Simulation summary

Within r²SCAN+rVV10, a free-standing (112) film of 8 cation layers cut from tetragonal (P42/nmc) ZrO2 (indexed on a 3.6 × 3.6 × 5.2 Å cell, bare) (remark: not checked against measurements; it may have no barrier to the lower form; only metastable) is found to have a surface stress σ<sub>s</sub> perpendicular to the 5.08 Å cell vector (negative if compressive) of 5.08 N/m and a shear surface stress abs(f<sub>12</sub>) (axis 1 along the 5.08 Å lattice vector) of 0.03 N/m.